DFT results

When one H substituting for O in amorphous In-Ga-Zn oxide (In:Ga:Zn = 10:1:1) is calculated with HISS (remark: a learned potential made the glass; not checked against measurements; leaves out levels buried in the valence band; some of its traps are shallow in r2SCAN, and may ionise in a larger cell), the standard deviation among sites of the filled Kohn-Sham defect level, charge state -1 is 0.38 eV.
We ran r2SCAN on Mg at the Mo/TiN coincidence phase boundary, (110) plane of Mo against the Ti-terminated (111) plane of TiN (area per solute 0.98 nm², supercell with 14:13 surface cells, rotation angle 0.8°, in-plane strains in TiN of 0.2% and -2.7%) (remark: not checked against measurements; an idealized interface, with no sites tried inside the TiN) and found that its free-surface segregation energy of a solute from a substitutional site in bulk Mo to the Mo fracture surface (negative if bound) is -1.23 eV.
We ran PBE0-D3(BJ) on the gas-phase reaction TiCl3(OiPr) → TiHCl3 + Me2CO (remark: not checked against measurements; the saddle lies below the separated products; a structure keeps a stray imaginary mode) and found that its ΔH‡ (298 K), one step is 206.8 kJ mol⁻¹ and its one-step entropy change on activation at 298 K and 1 bar is 3 J/(mol K).
We ran r2SCAN+rVV10//rev-vdW-DF2 on the elementary step TaNBr4* → TaNBr3* + Br* on the N-terminated (10-11) surface of ε-phase TaN (remark: this method puts whole depositions too far uphill) and found that its reaction energy at infinite separation of the adsorbed species is -1.44 eV.
When Al(CH3)ClF adsorbed on Al-terminated Al3Ti(110) is calculated with rev-vdW-DF2, the internal Al-Cl bond length of the adsorbate is 2.40 Å and the internal Al-F bond length of the adsorbate is 1.88 Å.
We ran r2SCAN-D4//ωB97X-D3(BJ) on the gas-phase dissociative ionization e⁻ + SnMeBr3 → SnBr3⁺ + CH3 + 2 e⁻ (remark: not checked against measurements) and found that its thermochemical reaction threshold ΔE(0 K) is 10.80 eV.
We ran PBE0-D3(BJ)//ωB97X-D3(BJ) on the gas-phase ion-pair formation e⁻ + CH2=CMeCOOMe → CH3C(CH2)CO2⁻ + CH3⁺ + e⁻ (parent molecule: methyl methacrylate) (remark: not checked against measurements) and found that its thermochemical reaction threshold ΔE(0 K) is 10.33 eV.
We ran LC-ωPBE-D3(BJ)/SMD//B3LYP-D4 with no outer waters on the formation of trigonal-bipyramidal [InF3(OH)(H2O)]⁻(aq) from octahedral [InF3(OH)(H2O)2]⁻(aq) (both singlets) (balancing H2O in the liquid state) (remark: not checked against measurements) and found that its Gibbs energy change under standard-state conditions at 25 °C is -0.4 kJ mol⁻¹.